DD-PBE0 on HSE06 geometries predicts that an Au-for-Sn substitution in rutile tin(IV) oxide [P4₂/mnm, No. 136] (q = 0, S = 1/2, ~C_2h) has a total spin population on the Au atoms of 0.42 electrons, a total spin population on the O atoms of 0.57 electrons and a total spin population on the Sn atoms of 0.01 electrons.
HSE predicts that Au on Si's site in 3C-SiC [F-43m] (3C polytype, charge +2, spin 1/2, about C3v symmetry) has a total spin population on the Au atoms of 0.17 electrons, a total spin population on the C atoms of 0.76 electrons and a total spin population on the Si atoms of 0.07 electrons.